Calculated properties

Q: What does r2SCAN ΔSCF on r2SCAN+rVV10 geometries give for an N atom (in C2H6N; bonded to 2 C, and to Si of the surface) of reacted ZrCp(NMe2)3 (split into C9H17FN2Zr (with F from the slab, on F) and C2H6N (on Si)) on Si(100)-(2×1), with one F on each dimer atom (coverage 0.85 per nm²) (remark: not checked against measurements; other products may be lower)?
A: The ΔEB(N 1s) referenced to the mean of 3 N atoms bonded to 2 C and Zr in gas-phase CpZr(NMe2)3 is 1.21 eV, the initial-state part of the N 1s shift (relative to N bonded to 2 C and Zr in gaseous ZrCp(NMe2)3, a mean over 3 such atoms) is 2.45 eV and the final-state (screening) part of the N 1s shift (relative to N bonded to 2 C and Zr in gaseous ZrCp(NMe2)3, a mean over 3 such atoms) is -1.24 eV.

Q: What does r²SCAN give for As-on-Ga substitution close to the HfO₂/GaAs(110) heterointerface (4.9 Å into the GaAs from interface 2, the lower (110) face of GaAs against HfO2, at a site bonded to 4 As, Fermi level at the VBM of GaAs, against grey As and α-Ga) (remark: one site in one model; not checked against measurements)?
A: The formation energy of the +2 charge state is 1.96 eV, the formation energy of the +1 charge state is 1.96 eV, the formation energy of the 0 charge state is 2.35 eV, the formation energy of the -1 charge state is 3.66 eV and the formation energy of the -2 charge state is 4.38 eV.

Task: estimate the HSE06 on r2SCAN+rVV10 geometries result for Sr-Ta co-doped Pbcn HfO₂ (3.12 cat.% Sr, 6.25 cat.% Ta) (fully relaxed, single Hf₂₉Ta₂SrO₆₄ SQS) (remark: not checked against measurements).
Answer: theoretical band gap Eg (counting any defect levels) 5.8 eV

Q: What does HSE give for O vacancy decorated with 2 F atoms near the (001) interface of monoclinic HfO₂ on amorphous SiO₂ (defect depth 0.7 Å from interface 1, host m-HfO₂) (remark: one site in one model; a metastable level; this method missed its lab check)?
A: The height of the +1/0 charge-state transition level above the valence band maximum of monoclinic HfO₂ is 1.18 eV.

Task: estimate the r2SCAN+rVV10 result for the band of the Ga-O stretch of OH bonded to Ga (the higher in wavenumber of 2 such; one mode per cell) at the reacting site before the step O-H* + O-ZnEt* → (O)2Zn* + C2H6 (earlier: ZnEt2 binds at O-H and loses Et as C2H6) on amorphous InGaZnO₄ with 6.9 OH/nm² (simulation cell of 1.2 nm²) (remark: such values missed their lab check in r2SCAN+rVV10; one small patch, and a learned potential made the glass).
Answer: harmonic vibrational frequency 685 1/cm and harmonic freq. (deuterated, H → D) 669 1/cm

Q: What does RPBE//r2SCAN+rVV10 give for the reaction Cl* + H* → HCl(g) (recombinative desorption) at two top atoms that face each other across a trough (In-Cl and P-H) on otherwise bare InP(110) (surface supercell of 1.47 nm²) (remark: r2SCAN+rVV10 missed its lab check on barriers; the saddle may be that of another motion)?
A: The activation energy is 0.88 eV, the ΔE‡_rev (adsorbed products) is 0.01 eV and the overall activation energy, largest rise from any state to a later one, with desorption included is 0.88 eV.

Task: estimate the RPBE on r2SCAN geometries result for an excess Pt atom in non-crystalline Ru₈₀P₂₀ (largest interstitial voids as initial sites, relaxed, arithmetic mean over sites) (remark: the same calculation in r2SCAN missed its lab check; a learned potential made the glass; single hops understate the barrier to diffusion).
Answer: minimum single-hop barrier 1.21 eV

Q: What does r2SCAN + harmonic transition-state theory give for dangling bond on a silicon atom with two nitrogen and one oxygen nearest neighbors, in the vicinity of the Si₄O₅N₂/Si(001) interface (1.9 Å into the amorphous Si4O5N2 from interface 1, total charge 0, reaction: Si-H + H2S → Si-SH + H2) (remark: one path at one site in one model; an end point may not be fully relaxed; the products have a lower arrangement; only H's modes are counted; no tunnelling; not checked against measurements)?
A: The kH/kD for the reverse reaction at 125 °C is 1.7 and the kH/kD for the reverse reaction at 400 °C is 1.8.

Task: estimate the r2SCAN+rVV10 result for the band of the symmetric Si-O stretch of O bonded to C and Si (mixed with the Si-C stretch of CH2 bonded to C and Si; skeletal bend at Si bonded to C, N and two O; the higher in wavenumber of 2 such; one mode per cell) at the reacting site after the step N-H* + Si(nPr)(OMe)3 → N-Si(nPr)(OMe)2* + MeOH on β-Si3N4(0001) with 6.0 NH2 and 6.0 NH per nm² (1.5 nm² cell) (remark: the product may have lower forms).
Answer: avg. bond length (stretching bonds) 1.655 angstrom, bond-parallel Cartesian force constant k∥ between the two bonded atoms 21.7 eV/Å² and share of the assigned vibration in the band 34 %

Q: What does r2SCAN+rVV10 give for SiH3(NMe2) adsorbed on AlN(10-10), with one OH on each top Al and one H on each top N (molecular adsorption, coverage 1.08 nm⁻²) (remark: the surface is metastable, as it has a lower form)?
A: The d_min(H···N) for O-H···N hydrogen bonds donated by the surface is 1.89 angstrom, the largest Δd(Si-N) on adsorption is 0.017 angstrom and the largest Δd(C-N) on adsorption is 0.011 angstrom.

Q: What does GGA-PBEsol give for the band of the O-H stretch of weakly hydrogen-bonded OH bonded to Si (the lower in wavenumber of 2 such; 4 modes per cell) on alpha-cristobalite SiO₂ (101) surface carrying 4.9 × 10¹⁴ single silanols/cm² (simulation cell of 1.6 nm²) (remark: not checked against measurements; rough, from few k-points)?
A: The infrared band strength per cell, summed over the two in-plane axes is 2100 km/mol.

Task: estimate the binary-encounter-Bethe (BEB) theory on G0W0 levels//ωB97X-D3(BJ) result for gaseous HfCp2(NH2) (name: amidobis(cyclopentadienyl)hafnium) (remark: not checked against measurements).
Answer: total ionization cross section at an incident electron energy of 50 eV 32.4 Å², total ionization cross section at an incident electron energy of 70 eV 33.6 Å², total ionization cross section at an incident electron energy of 100 eV 32.2 Å², total ionization cross section at an incident electron energy of 200 eV 25.0 Å², total ionization cross section at an incident electron energy of 500 eV 14.5 Å² and total ionization cross section at an incident electron energy of 1000 eV 8.75 Å²